[PBE+SOC] manganese metal [Fm-3m]: elastic modulus C44 = 180.8 GPa, ν_VRH = 0.307, vL (polycrystal) = 7.368 km/s, polycrystalline transverse sound velocity = 3.891 km/s, Debye temperature ΘD from the average sound velocity = 586.1 K [expt.: Mn (A12, I-43m): Poisson's ratio 0.236, transverse speed of sound 3280 m/s; Mn (cubic, I-43m): Debye temperature 400 K (mean value); Mn (α, I-43m): longitudinal speed of sound 5560 m/s, or 5.56 km/s (293 K)]
[PBEsol] Sn2ZrSe6, two-dimensional structure: computed Eg^dir = 0.735 eV
[PBE] W2TiRuO8 [P2/m], +2% biaxial strain in the (001) plane: longest Ru–neighbour distance in the first coordination sphere = 2.067 Å, out-of-plane strain ε⊥ for the (001) orientation = -2.538 %
[optB86b-vdW] ScTaS2 [P-3m1]: average DOS within approximately ±0.2 eV of the Fermi level = 0.311 states/eV per atom, average Fermi velocity = 3.181 10⁵ m/s
[PBEsol] SnS, sheet (remark: doubtful): IP = 6.7 eV
[GW (G₀W₀@PBE)] KCuH2O2 [Pm]: computed Eg^dir = 2.123 eV
[r2SCAN] TaNbO4 [Cmmm]: average DOS within approximately ±0.2 eV of the Fermi level = 0.453 states/eV per atom
[LDA] Ba2LaFe3O9 [P-3m1], +2% uniaxial strain along [11-20]: a = 5.431 Å, unit cell dimension c = 6.584 Å, density = 7.072 g/cm3, average distance from each atom to its closest neighbor = 2.069 Å, smallest first-neighbour distance of lanthanum = 2.613 Å, longest La–neighbour distance in the first coordination sphere = 2.767 Å
[PBE+U] BaFe2V2O9 [Cmc21]: maximum local spin moment = 4.190 μB
[MACE-MPA-0 (machine-learned potential)] HfNb2CN2 [I4mm] (remark: without LO-TO splitting): highest optical phonon frequency at Γ = 573 cm⁻¹
[MACE-MPA-0+D3(BJ) (machine-learned potential)] CsScHf2O6 [Amm2]: cell volume per atom = 14 Å³/atom
[LAK] molybdenum ditelluride, two-dimensional structure: electron affinity χ = 3.8 eV
[revPBE+D3(BJ)] Zn4SeS3 [P-43m]: harmonic mean of the directional hole effective masses = 0.348 m₀
[PBE] SnSi4C5 [P3m1], -3.6% biaxial strain in the (0001) plane: a = 3.082 Å, unit cell dimension c = 13.27 Å, density = 4.428 g/cm3, average distance from each atom to its closest neighbor = 1.896 Å, smallest first-neighbour distance of tin = 2.038 Å, longest Sn–neighbour distance in the first coordination sphere = 2.196 Å
[PBEsol] Ni3Fe [Pmmn]: average DOS within approximately ±0.2 eV of the Fermi level = 0.862 states/eV per atom, spin polarization around the Fermi energy = -63.03 %, maximum local spin moment = 2.712 μB [expt.: Ni3Fe (Cu3Au type, Pm-3m): ordered moment 2.97 μB (for Fe, ordered, neutron diffraction)]
[PBE+D3(BJ)] Ti3VS8 [P2/m]: net spin moment = 0.1 μB/atom